Computed values

Ge2V2Te5 (space group P-3m1), P-3m1 order with 43% unlike pairs; r²SCAN+rVV10 (remark: doubtful: it includes the strain energy of another functional's geometry); E_form: -0.23 eV/atom
PbSiC2 (space group R3m); DFT-LDA; K0: 147 GPa
HfZrNb2O8 (space group Pmm2), at 7.5 GPa; DFT (PBEsol) (remark: doubtful); electronic DOS in a window of about ±0.4 eV centered on the Fermi energy: 0.519 states/eV per atom
Al5N2PAs2 (space group R3m), -0.8% uniaxial strain along [0001]; PET-OMAD-S (machine-learned potential); volume per atom: 16.8 Å³/atom
Mg2CdCo3O6 (space group R3); MACE-MPA-0 (machine-learned potential) (remark: not the ground state); K0: 128 GPa
BiSb3S6, sheet; DFT (PBE) (remark: doubtful); CBM depth below vacuum: 5.13 eV
GaAl2BP4 (space group Pm), +1% biaxial strain in the (001) plane; MACE-MPA-0 (machine-learned potential); volume per atom: 18.6 Å³/atom
B3NPAs (space group P3m1); DFT (PBE); E_form: -0.01 eV/atom